First-principles data

Calculations on randomly placed Ti atoms on Al sites in IrAl (Pm-3m) (11.8 per 100 lattice sites, or 24% of the Al sites) with PBEsol (remark: a cell changed shape, which a film might not allow) yield an rms displacement u_rms of atoms from their lattice sites of 0.05 Å and a maximum principal strain across cells, referenced to the volume-matched perfect crystal, with an uncertainty of up to 2 percentage points of 6.6 %.
With PBEsol, we obtain for a random distribution of nickel vacancies in Ni3Al (trinickel aluminide) (Pm-3m, cubic) (2.9 per 100 lattice sites, or 4% of the Ni sites, begun with parallel moments) an rms displacement u_rms of atoms from their lattice sites of 0.03 Å and a maximum principal strain across cells, referenced to the volume-matched perfect crystal, with an uncertainty of up to 2 percentage points of 0.7 %.
Calculations on a random distribution of scandium vacancies in Sc2Al (P6_3/mmc, hexagonal) (5.9 per 100 lattice sites, or 9% of the Sc sites) with PBEsol (remark: many defects may have changed form on relaxing) yield an rms displacement u_rms of atoms from their lattice sites of 0.34 Å and a maximum principal strain across cells, referenced to the volume-matched perfect crystal, with an uncertainty of up to 2 percentage points of 0.5 %.
With PBEsol, we obtain for randomly placed W atoms on Ni sites in NiSi2 (Fm-3m) (2.9 per 100 lattice sites, or 9% of the Ni sites) an rms displacement u_rms of atoms from their lattice sites of 0.13 Å and a maximum principal strain across cells, referenced to the volume-matched perfect crystal, with an uncertainty of up to 2 percentage points of 1.0 %.